Computed values

PW91 run on AsBrW, nanosheet (remark: doubtful) finished: electronic DOS in a window of about ±0.2 eV centered on the Fermi energy = 0.218 states/eV per atom
r2SCAN+D3(BJ) run on body-centered cubic elemental silver (remark: doubtful) finished: electronic DOS in a window of about ±0.2 eV centered on the Fermi energy = 0.269 states/eV per atom
PBEsol run on monoclinic Ni₃Sb₂Sn₂ (space group C2/m, no. 12) finished: electronic DOS in a window of about ±0.2 eV centered on the Fermi energy = 0.432 states/eV per atom
PBEsol run on tetragonal FeRuTa₂ (space group P4/mmm, no. 123) finished: electronic DOS in a window of about ±0.2 eV centered on the Fermi energy = 0.688 states/eV per atom, Fermi velocity averaged over the Fermi surface = 3.746 10⁵ m/s, spin polarisation near the Fermi level = 37.88 %, largest single-site spin moment (m_max) = 1.432 μB